We ran PBEsol on MgCdSn₂P₄ in No. 82 and found that its c13 is 51.19 GPa, its c33 is 84.56 GPa, its c44 is 38.24 GPa, its Poisson's ratio (Voigt–Reuss–Hill average) is 0.307, its longitudinal wave speed cL in a polycrystal is 4.907 km s⁻¹ and its shear sound speed (polycrystalline) is 2.589 km s⁻¹.
When Mg2ZnCdS4 in I-4 is calculated with PBEsol, the c13 is 55.41 GPa, the c33 is 79.31 GPa, the c44 is 30.51 GPa, the Poisson's ratio (Voigt–Reuss–Hill average) is 0.351, the longitudinal wave speed cL in a polycrystal is 5.229 km s⁻¹ and the shear sound speed (polycrystalline) is 2.502 km s⁻¹.
When Cd₂YSbO₆ in No. 146 is calculated with PBEsol, the c13 is 108.0 GPa, the c33 is 184.9 GPa, the c44 is 70.38 GPa, the Poisson's ratio (Voigt–Reuss–Hill average) is 0.315, the longitudinal wave speed cL in a polycrystal is 5.987 km s⁻¹ and the shear sound speed (polycrystalline) is 3.109 km s⁻¹.
When Sc₂N in No. 166 is calculated with HSEsol, the c13 is 33.06 GPa, the c33 is 216.5 GPa, the c44 is 35.67 GPa, the Poisson's ratio (Voigt–Reuss–Hill average) is 0.260, the longitudinal wave speed cL in a polycrystal is 7.340 km s⁻¹ and the shear sound speed (polycrystalline) is 4.179 km s⁻¹.
When Co₂GaBiO₆ in No. 146 is calculated with PBEsol (remark: not the ground state), the c13 is 112.2 GPa, the c33 is 180.8 GPa, the c44 is 44.55 GPa, the maximum local spin moment is 2.408 μB, the Poisson's ratio (Voigt–Reuss–Hill average) is 0.350 and the longitudinal wave speed cL in a polycrystal is 5.515 km s⁻¹.
When Rb₂ZnO₂ in No. 139 is calculated with PBEsol, the c13 is 21.94 GPa, the c33 is 74.75 GPa, the c44 is 9.28 GPa, the Poisson's ratio (Voigt–Reuss–Hill average) is 0.309, the longitudinal wave speed cL in a polycrystal is 3.414 km s⁻¹ and the shear sound speed (polycrystalline) is 1.796 km s⁻¹.
We ran vdW-DF-cx on LaCl₂I in No. 166 and found that its c13 is 9.36 GPa, its c33 is 22.31 GPa, its c44 is 10.01 GPa and its Poisson's ratio (Voigt–Reuss–Hill average) is 0.336.
We ran SOGGA11 on Sc2ZnO4 in R3m and found that its c13 is 79.56 GPa, its c33 is 191.6 GPa, its c44 is 46.88 GPa, its Poisson's ratio (Voigt–Reuss–Hill average) is 0.336, its longitudinal wave speed cL in a polycrystal is 6.990 km s⁻¹ and its shear sound speed (polycrystalline) is 3.472 km s⁻¹.
When BaSrBiF in No. 129 is calculated with LDA, the c13 is 23.46 GPa, the c33 is 55.09 GPa, the c44 is 14.19 GPa, the Poisson's ratio (Voigt–Reuss–Hill average) is 0.304, the longitudinal wave speed cL in a polycrystal is 2.914 km s⁻¹ and the shear sound speed (polycrystalline) is 1.546 km s⁻¹.
We ran r2SCAN on In2Se5 in I4/m and found that its c13 is 11.10 GPa, its c33 is 81.74 GPa, its c44 is 11.85 GPa, its Poisson's ratio (Voigt–Reuss–Hill average) is 0.196, its longitudinal wave speed cL in a polycrystal is 2.935 km s⁻¹ and its shear sound speed (polycrystalline) is 1.805 km s⁻¹.
When TaMn₃S₈ in No. 166 is calculated with rVV10, the c13 is 14.72 GPa, the c33 is 46.04 GPa, the c44 is 5.67 GPa, the maximum zone-centre phonon frequency ω_max of the modelled cell is 372.3 cm⁻¹, the maximum local spin moment is 2.568 μB and the Poisson's ratio (Voigt–Reuss–Hill average) is 0.290.
We ran PBEsol on SrAlSn in P-6m2 and found that its c13 is 16.16 GPa, its c33 is 56.28 GPa, its c44 is 29.79 GPa, its Poisson's ratio (Voigt–Reuss–Hill average) is 0.218, its longitudinal wave speed cL in a polycrystal is 4.249 km s⁻¹ and its shear sound speed (polycrystalline) is 2.552 km s⁻¹.
We ran BLYP+D3 on CsKBr2 in R-3m and found that its c13 is 11.25 GPa, its c33 is 22.29 GPa, its c44 is 10.51 GPa, its Poisson's ratio (Voigt–Reuss–Hill average) is 0.282, its longitudinal wave speed cL in a polycrystal is 2.787 km s⁻¹ and its shear sound speed (polycrystalline) is 1.536 km s⁻¹.
We ran PBEsol on CsBiS₂ in No. 166 and found that its c13 is 28.44 GPa, its c33 is 75.32 GPa, its c44 is 26.28 GPa, its Poisson's ratio (Voigt–Reuss–Hill average) is 0.267, its longitudinal wave speed cL in a polycrystal is 3.550 km s⁻¹ and its shear sound speed (polycrystalline) is 2.002 km s⁻¹.
We ran PBEsol on EuTi₂Ir₂ in No. 139 and found that its c13 is 115.4 GPa, its c33 is 207.7 GPa, its c44 is 32.09 GPa, its maximum local spin moment is 6.733 μB, its Poisson's ratio (Voigt–Reuss–Hill average) is 0.397 and its longitudinal wave speed cL in a polycrystal is 4.075 km s⁻¹.
We ran rVV10 on TiMn₂S₆ in No. 164 and found that its c13 is 16.82 GPa, its c33 is 37.59 GPa, its c44 is 12.79 GPa, its maximum local spin moment is 2.848 μB and its Poisson's ratio (Voigt–Reuss–Hill average) is 0.237.